Computed values

| crystal | symmetry | system | functional | remark | result |
|---|---|---|---|---|---|
| Si | - | Pt_Si-Se_Si, charge 0, spin 1, about C3v symmetry, nucleus: Pt with 3 Si at 2.31 to 2.32 Å and 1 Se at 2.50 Å, part of the defect and with the most spin | PBEsol on HSE06 geometries | the ground state is unsure; a mean over unlike nuclei or directions; not a gapped ground state in this method; sensitive to the k-mesh | net spin within the atom's Voronoi cell 0.198 electrons |
| CdTe | - | As_Te-P_Te, charge +2, C1 symmetry, atom: the defect's P, with 1 As and 3 Cd as neighbours | r²SCAN | the defect has a further local mode, which wasn't calculated | Einstein frequency along the stiffest axis (all other atoms fixed) 304 cm^-1; ν̃_E (intermediate-stiffness axis, all other atoms fixed) 285 cm^-1; single-atom vibrational frequency in the softest direction with all other atoms frozen 260 cm^-1 |
| polar orthorhombic (Pca21) ZrO2 with uncompensated vacancies on 3.12% of the O sites | - | clamped to the polar phase's (111) plane at +2% biaxial strain, in its own lowest orientation, Zr32O62 cell | r2SCAN+rVV10 | - | Bader charge of Zr (average) 2.62 e; Bader charge of O (average) -1.35 e |
| Co(0001) (clean) | - | band of the bend of CH bonded to two C and two Co (mixed with the bend of NH bonded to C and two Co; bend of CH bonded to two C; the higher in wavenumber of 2 such; one mode per cell) at the reacting site after the step aniline → NHPh* + H* (aniline dissociates at a bond to H), 0.8 nm² surface cell | r2SCAN+rVV10 | such values missed their lab check in r2SCAN+rVV10; the product may have lower forms | harm. freq. 1280 cm^-1; vibrational wavenumber in the harmonic approximation with hydrogen exchanged for deuterium 1010 cm^-1 |
| aminated monoclinic HfO₂(001) slab with 3.8 NH₂ and 3.8 OH per nm², both in bridge sites | - | surface Hf atom (bonded to 5 O and N, and to O of the adsorbate; 1.2 Å below the adsorbate-free surface's top heavy atom) beside intact adsorbed EtOH, 0.95 nm⁻² coverage | PBEsol ΔSCF on r2SCAN+rVV10 geometries | its lab check passed, but had no case like this; the surface is metastable, as it has a lower form; less sure for a transition metal in a compound | ΔE_B(Hf 4f7/2) relative to the substrate line -0.15 eV |
| hydroxylated anatase TiO₂(001) slab with 4.7 terminally bound OH per nm² of surface | - | N atom (bonded to H, N and C) of intact adsorbed benzotriazole, 0.78 nm⁻² coverage | r2SCAN ΔSCF on r2SCAN+rVV10 geometries | not checked against measurements; the real surface's full reconstruction is left out | core-level N 1s binding-energy shift (relative to N bonded to H, C and N in gaseous benzotriazole) -0.15 eV; initial-state part of the N 1s shift (relative to N bonded to H, C and N in gaseous benzotriazole) 1.18 eV; final-state (screening) part of the N 1s shift (relative to N bonded to H, C and N in gaseous benzotriazole) -1.33 eV |
| cubic Y₂O₃ | Ia3̄ | Ge_Y-Hf_Y, charge -1, spin 1/2, on the Y site with 6 O at a mean 2.28 Å and the Y site with 6 O at a mean 2.28 Å, about C1 symmetry, nucleus: Ge with 2 O at 1.91 to 1.95 Å, part of the defect and with the most spin | HSE06 | the isotropic part lacks core polarization | ⁷³Ge principal hyperfine coupling constant of smallest magnitude -21.5 MHz; ⁷³Ge hyperfine principal value A_2 (ordered by magnitude) -24.1 MHz; ⁷³Ge principal hyperfine coupling constant (largest in magnitude) -110 MHz |
| h-BN-like ZnO with 2.08% Zr and 2.08% compensating vacancies on the cation sublattice, constrained to be planar | - | zero pressure, one Zn₄₆ZrO₄₈ SQS | r2SCAN+rVV10 | - | effective number of nearest neighbors of Zn 4.4; mean bond distance of Zn to its bonded neighbours 2.020 Å; effective number of nearest neighbors of Zr 4.7; mean bond distance of Zr to its bonded neighbours 2.030 Å; effective number of nearest neighbors of O 4.3; mean bond distance of O to its bonded neighbours 2.021 Å |
| SiH₂CH₃ adsorbed on Si-terminated PtSi(011) (axes b < a < c) precovered with 5.1 F per nm² | - | supercell area of 1.58 nm² | RPBE//rev-vdW-DF2 | the same calculation in rev-vdW-DF2 missed its lab check on clean surfaces | E_f [CH₄(g)/SiH₄(g)/H₂(g) reference] 0.69 eV; change in adsorption energy relative to the clean surface (positive = weaker binding) 0.92 eV |
| surface reaction CHOH* → HCO* + H* over ZrSi₂(021), Si-terminated, axes c < a < b | - | - | RPBE//rev-vdW-DF2 | not checked against measurements | reaction energy for separately adsorbed reactants and products -0.68 eV |
| H-terminated 4H-SiC(0001) (one H per surface Si atom) | - | etch step (*C)3Si• + HF(g) → (*C)3SiF + H(g) (the dangling bond taking F from HF), cell area 0.98 nm² | rev-vdW-DF2//r2SCAN+rVV10 | not checked against measurements; includes a rearrangement after desorption; on the hexagonally stacked one of this polytype's two terraces | E_des of the gaseous product -0.07 eV |
| RuO₂ | P4₂/mnm | V_O–S complex, S neighbouring 3 Ru and 1 O, vacancy creation included, S from H₂S precursor giving off H₂, O removed to its elemental phase | PBEsol on rescaled r2SCAN geometries | not checked against measurements; run without spin, though r2SCAN would give the crystal moments | solution energy without ZPE correction 3.03 eV; zero-point-corrected dissolution energy (zero-point term from r²SCAN) 2.98 eV |
| monoclinic ZrO2 | P21/c | La on Zr's site next to Ta on Zr's site, charge +1, spin 1/2, about C1 symmetry, nucleus: La with 7 O at 2.24 to 2.46 Å, part of the defect, 4.42 Å from the atom with the most spin | PBEsol on HSE06 geometries | a lower, rearranged state exists | net spin within the atom's Voronoi cell 0.021 electrons |
| α-quartz SiO₂ | - | Tc_Si defect, charge +1, spin 1, about C2 symmetry, nucleus: O with 2 Si at 1.60 to 1.62 Å, 4.1 Å from the atom with the most spin, mean of 2 alike | HSE06 | - | Fermi contact hyperfine coupling a_iso of ¹⁷O -0.82 MHz; anisotropic ¹⁷O hyperfine coupling constant b (A∥ = a + 2b) -0.32 MHz; ¹⁷O nuclear quadrupole coupling e²Qq/h -5.24 MHz; asymmetry parameter of the electric-field-gradient (EFG) tensor 0.21; net spin within the atom's Voronoi cell 0.002 electrons; p-projected spin magnetization within the atom's PAW sphere 0.002 electrons |
| initially clean Al(110) surface with F at a coverage of 8.9 × 10¹⁴ cm⁻² | - | recoil ejection of AlF from the surface, kick along the outward normal to the group AlF as a whole, which has 4 Al-F and 1 Al-Al bonds to the surface and whose Al lies 1.43 Å below the highest atom, 0.90 nm² cell at 0 K, one trajectory after a recoil of 11.63 eV | r2SCAN molecular dynamics | - | magnetization integrated over the atomic spheres of the AlF at 83.23 fs 0.22 μB; magnetization integrated over the atomic spheres of the AlF at 106.87 fs 0.20 μB; magnetization integrated over the atomic spheres of the AlF at 136.94 fs 0.14 μB; magnetization integrated over the atomic spheres of the AlF at 190.98 fs 0.00 μB; magnetization integrated over the atomic spheres of the AlF at 262.85 fs 0.00 μB |
| polar o-phase (Pca21) Hf₀.₅Zr₀.₅O₂ (011) film with 8 layers of metal ions and vacuum on both sides | - | polar c axis, alternating Hf and Zr planes, under -3% biaxial strain, clean surfaces | HSE06 on r2SCAN+rVV10 geometries | not checked against measurements; it may have no barrier to the lower form; only metastable | vacuum level offset ΔE_vac (positive polar face minus negative polar face) -1.64 eV |